v2-sregTM gives Cu2SrO3 in Pmmn, No. 59 a density of states N(E) averaged over approximately EF ± 0.4 eV of 0.299 states/eV per atom.
SCAN+rVV10 gives GaTlSSe in C2/m, No. 12 (+1.5% [100] uniaxial strain) an atomic volume of 24.8 Å³ per atom.
PBEsol+SOC gives SnInMn2 in P4/mmm, No. 123 (remark: not the ground state) a magnetic moment of 1.47 Bohr magnetons per atom.
HSE12 gives Sc3Na2RbTe6 in Cm, No. 8 a transverse wave speed cT in a polycrystalline solid of 1.913 km s⁻¹ and a θD^el of 201.6 K.